DFT results

Calculations on trigonal W₂VS₄Te₂ in P3m1 with PBEsol+DMFT yield a maximum dynamically screened moment of a d shell in the paramagnetic state of 0.792 μ_B, a highest instantaneous on-site magnetic moment of the d electrons of 2.041 μ_B and a quasiparticle mass renormalisation of 1.616.

With PBEsol, we obtain for WC-type WN (under +2.25% shear between [0001] and [1-100]) a density of states within about 0.2 eV of the Fermi energy of 0.504 states/eV per atom, an average electron speed at the Fermi level of 7.102 10⁵ m/s, an E_strained − E_unstrained of 1.968 meV/atom and a shear stress τ of 2.743 GPa.